We ran r2SCAN on SrNpN2 [R-3m] and found that its magnetic moment is 0.8 μB/atom.
We ran r²SCAN+rVV10 on 3R-AlCuO2 and found that its magnetic moment is 0.0 μB/atom.